Computed values

| crystal | symmetry | case | functional | ionization potential [eV] |
|---|---|---|---|---|
| Sr₂OTe (110) | #63 | film 16.2 angstroms in thickness | r²SCAN+D3(BJ)-ATM | 4.50 |
| LaSbO₄ (001) | #88 | film 5.8 angstroms in thickness | r2SCAN | 7.26 |
| La₂STe₂ (110) | #36 | film 8.7 angstroms in thickness | HSE06 | 5.37 |
| ThP₂S₆ (101) | #84 | film 11.3 angstroms in thickness | r2SCAN | 6.62 |